According to G0W0+BSE, SnSiO4 (Cmmm, no. 65) (pressure: 5 GPa) has a refractive index at 589 nm with excitons of 1.860.
At the HSE06+BSE level, Sc2ZnGeO6 (R3, no. 146) shows a refractive index at 589 nm with excitons of 2.066.
At the HSE06+BSE level, AlBN2 (P3m1, no. 156) (-0.5% (0001) biaxial strain) shows a refractive index at 589 nm with excitons of 2.267.
At the HSE06+BSE level, NaMg2AlS4 (I-42m) (-1.2% biaxial strain in the (100) plane) shows a refractive index at 589 nm with excitons of 2.248.
At the G0W0+BSE level, Ca4Mg2SSe5 (C2/m, no. 12) shows a refractive index at 589 nm with excitons of 2.350.
According to HSE06+BSE, LaPbSbO6 (P312, no. 149) (-1% (11-20) biaxial strain) has a refractive index at 589 nm with excitons of 2.097.
At the HSE06+BSE level, Li2BaHfO4 (I-42m, no. 121) shows a refractive index at 589 nm with excitons of 1.980.
According to HSE06+BSE, GaAl3N4 (C2/m, no. 12) (-3% (001) biaxial strain) has a refractive index at 589 nm with excitons of 2.387.
At the HSE06+BSE level, Hf2SnGeO8 (Cmm2, no. 35) shows a refractive index at 589 nm with excitons of 2.060.
According to HSE06+BSE, Ca5B3O9F (Cm) (+1.5% uniaxial strain along [010]) has a refractive index at 589 nm with excitons of 1.750.
At the G0W0+BSE level, Sc2InAl2GaN6 (Pm, no. 6) shows a refractive index at 589 nm with excitons of 2.698.
At the G0W0+BSE level, MgYGaO4 (Imma, no. 74) shows a refractive index at 589 nm with excitons of 1.914.
Experimentally, unstrained SiC (β, F-43m) has a refractive index of 2.647 (at 589 nm). At the HSE06+BSE level, zincblende silicon carbide (+0.75% [110]/[001] shear strain) shows a refractive index at 589 nm with excitons of 2.741.
According to HSE06+BSE, InAl2N3 (I-4m2, no. 119) (uniaxial [110] strain of -3%) has a refractive index at 589 nm with excitons of 2.479.
At the HSE06+BSE level, Sr2SeI2 (P-3m1, no. 164) shows a refractive index at 589 nm with excitons of 2.295.
In the lab, GaS (P63/mmc) shows a refractive index of 2.715 (at 633 nm). At the G0W0+BSE level, beta-GaS (P63/mmc) shows a refractive index at 589 nm with excitons of 2.674.
According to HSE06+BSE, Ba2ZrSnO6 (Fm-3m, no. 225) has a refractive index at 589 nm with excitons of 2.158.
As measured, SnO2 (P42/mnm) has a refractive index of 2 (at 589 nm). According to G0W0+BSE, SnO2 (tin dioxide) (Fddd, no. 70) has a refractive index at 589 nm with excitons of 1.939.
According to HSE06+BSE, BeZnTe2 (P3m1, no. 156) ((0001) in-plane biaxial strain of -2.25%, no out-of-plane cell relaxation) has a refractive index at 589 nm with excitons of 3.108.
At the HSE06+BSE level, CaIn2SnO6 (R3, no. 146) shows a refractive index at 589 nm with excitons of 2.098.
According to HSE06+BSE, MnZnS2 (P-4m2) (on the lattice of MnZnSe2) has a refractive index at 589 nm with excitons of 2.521.
At the HSE06+BSE level, Sc3GaAl2N6 (P-3m1, no. 164) shows a refractive index at 589 nm with excitons of 2.837.
Experiment gives unstrained CaO (Fm-3m) a refractive index of 1.837 (single crystal, at 589 nm, 298 K). At the HSE06+BSE level, lime (CaO) (+5.4% [110]/[001] shear strain) shows a refractive index at 589 nm with excitons of 2.058.
According to HSE06+BSE, NaCaSeCl (R3m) (on the lattice of NaSrSeCl) has a refractive index at 589 nm with excitons of 2.161.
At the HSE06+BSE level, BiScO2S (P4mm) shows a refractive index at 589 nm with excitons of 2.958.
According to HSE06+BSE, Zn2Ga3AlO8 (R-3m, no. 166) has a refractive index at 589 nm with excitons of 1.919.
At the HSE06+BSE level, Ba3CaO4 (Pm-3m, no. 221) shows a refractive index at 589 nm with excitons of 2.096.
At the HSE06+BSE level, MgZnO2 (I-42d, no. 122) shows a refractive index at 589 nm with excitons of 1.930.
At the HSE06+BSE level, In2ScAlO6 (R-3, no. 148) shows a refractive index at 589 nm with excitons of 2.151.
According to HSE06+BSE, BaZrO3 (I4/mcm) (+3% biaxial strain in the (001) plane) has a refractive index at 589 nm with excitons of 2.241.
According to HSE06+BSE, Mg3ZnO4 (Cmmm, no. 65) (+2.4% (001) biaxial strain) has a refractive index at 589 nm with excitons of 1.923.
According to HSE06+BSE, LiMgH3 (R3c, no. 161) (+2.25% [11-20]/[1-100] shear strain) has a refractive index at 589 nm with excitons of 2.219.